Within HSE06, Pd2TeSeS2 (space group P1) (+1% biaxial strain in the (001) plane, other dimensions held) is found to have a calculated direct gap E_g,dir of 1.392 eV.